| compound | system | functional | remark | peak value of the total electron ionisation cross-section Q_ion [Å²] |
|---|---|---|---|---|
| gaseous GeH2(NMe3) | name: dihydrido(trimethylamine)germanium | binary-encounter-Bethe (BEB) theory on Hartree-Fock orbitals with an ωB97M-V threshold | this method missed its lab check | 15.2 |
| gaseous AlMe3(NMe3) | name: trimethyl(trimethylamine)aluminium | binary-encounter-Bethe (BEB) theory on Hartree-Fock orbitals with an ωB97M-V threshold | this method missed its lab check | 22.8 |